Calculated properties

When a silicon dangling bond back-bonded to three N atoms with an H atom added, near the interface of Si3N4 on GaN(1-100) (4.5 Å into the amorphous Si3N4 from interface 1) is calculated with r²SCAN (remark: one site in one model; this method missed its lab check), the d(Si-H), q = 0 is 1.455 Å, the harmonic wavenumber of the Si-H stretching vibration for charge state 0 is 2404 cm-1, the anharmonic Si–H stretch-mode frequency at charge state 0 is 2345 cm-1, the harmonic Si-D stretching-mode wavenumber in the 0 charge state is 1729 cm-1 and the anharmonic fundamental Si–²H stretch wavenumber, charge state 0 is 1699 cm-1.
When a Si vacancy with added 4 H near the interface of pseudomorphic Si0.5Ge0.5 on Si(001) (3.4 Å into the Si from interface 1) is calculated with r²SCAN (remark: one site in one model; this method missed its lab check), the d(Si-H), q = 0 is 1.469 Å, the harmonic wavenumber of the Si-H stretching vibration for charge state 0 is 2303 cm-1, the anharmonic Si–H stretch-mode frequency at charge state 0 is 2231 cm-1, the harmonic Si-D stretching-mode wavenumber in the 0 charge state is 1657 cm-1 and the anharmonic fundamental Si–²H stretch wavenumber, charge state 0 is 1620 cm-1.
We ran r²SCAN on a complex of one oxygen vacancy and 2 hydrogen atoms near the interface of Si4O5N2 on Si(001) (0.6 Å into the amorphous Si4O5N2 from interface 1) (remark: one site in one model; this method missed its lab check) and found that its d(Si-H), q = 0 is 1.463 Å, its harmonic wavenumber of the Si-H stretching vibration for charge state 0 is 2344 cm-1, its anharmonic Si–H stretch-mode frequency at charge state 0 is 2282 cm-1, its harmonic Si-D stretching-mode wavenumber in the 0 charge state is 1687 cm-1 and its anharmonic fundamental Si–²H stretch wavenumber, charge state 0 is 1654 cm-1.
We ran r²SCAN on a regular Si-Si bond with added 2 H near the interface of SiO2 on relaxed Si0.5Ge0.5(001) (0.7 Å into the Si0.5Ge0.5 from interface 2) (remark: one site in one model; this method missed its lab check) and found that its d(Si-H), q = 0 is 1.493 Å, its harmonic wavenumber of the Si-H stretching vibration for charge state 0 is 2134 cm-1, its anharmonic Si–H stretch-mode frequency at charge state 0 is 2051 cm-1, its harmonic Si-D stretching-mode wavenumber in the 0 charge state is 1535 cm-1 and its anharmonic fundamental Si–²H stretch wavenumber, charge state 0 is 1493 cm-1.
We ran r²SCAN on substitutional P on the Si site with added H near the Si2N2O/Si(001) interface (3.5 Å into the Si from interface 1) (remark: one site in one model; this method missed its lab check) and found that its d(Si-H), q = +2 is 1.493 Å, its harmonic wavenumber of the Si-H stretching vibration for charge state +2 is 2118 cm-1, its anharmonic Si–H stretch-mode frequency at charge state +2 is 2027 cm-1, its harmonic Si-D stretching-mode wavenumber in the +2 charge state is 1524 cm-1 and its anharmonic fundamental Si–²H stretch wavenumber, charge state +2 is 1477 cm-1.